Computed values

Task: estimate the HSE06 result for a (100)-oriented HfAuAg surface [P4/nmm] (thickness t = 6.9 Å).
Answer: density of states within about 0.2 eV of the Fermi energy 0.500 states/eV per atom

Task: estimate the HSE06 result for a (101̄0)-oriented film of CoSn (slab thickness of about 10 Å).
Answer: density of states within about 0.2 eV of the Fermi energy 0.488 states/eV per atom

Task: estimate the r2SCAN+SOC result for Sr₂PtI [P2₁/m].
Answer: density of states within about 0.2 eV of the Fermi energy 0.426 states/eV per atom

Q: What does LDA give for the (0001) surface of Pt3Te8 [R-3] (7.2 Å film)?
A: The density of states within about 0.2 eV of the Fermi energy is 0.422 states/eV per atom.

Task: estimate the r²SCAN result for AuCu3-type YPd₃.
Answer: density of states within about 0.2 eV of the Fermi energy 0.387 states/eV per atom and average electron speed at the Fermi level 5.359 10⁵ m/s

Q: What does r²SCAN give for a (100)-oriented InSn₃ surface [I4/mmm] (thickness t = 7.0 Å) (remark: doubtful)?
A: The density of states within about 0.2 eV of the Fermi energy is 0.621 states/eV per atom.

Q: What does r2SCAN+SOC give for a (001)-oriented Nb₂W surface [I4/mmm] (thickness t = 14.6 Å)?
A: The density of states within about 0.2 eV of the Fermi energy is 0.964 states/eV per atom.

Task: estimate the GAM result for the (11-20) surface of RhTeS2 [R-3m] (8.8 Å film).
Answer: density of states within about 0.2 eV of the Fermi energy 0.317 states/eV per atom